DFT results

With DFT-PBEsol, we obtain for Cs2PtI2Br2 (Pmm2) (remark: without LO-TO splitting) a highest optical phonon frequency at Γ of 211 cm^-1.